Calculated properties

a-InGaZnO₄ (cooling rate 270 K/ps), O atom (bonded to 2 Ga and 1 Zn; to 1 In, 1 Ga and 1 Zn without the defect; 3.95 Å from the defect) at an O vacancy holding one H (charge -1; as H on metal; the missing O was bonded to 1 In, 1 Ga and 2 Zn; nearest metals Zn at 1.8 Å, In at 2.0 Å, Ga at 2.2 Å, Zn at 2.3 Å and In at 3.4 Å) by HSE06 on r2SCAN geometries (remark: such values missed their lab check; a learned potential made the glass; it may ionize in a larger cell; metals trap two of the electrons, and in HSE06 such forms are almost never as stable as charge +1; includes a lasting rearrangement of the glass) => nuclear quadrupole coupling constant C_Q of ¹⁷O 5.34 MHz